Compound, Symmetry, Method, Remark, Energy of mixing from Na3TlI4 and Li3TlI4 in the Cmmm structure [meV/atom]
Na2LiTlI4, "Cmmm, orthorhombic", r2SCAN+D3(BJ), doubtful: the cell and its end members may not have kept one structure, -11.21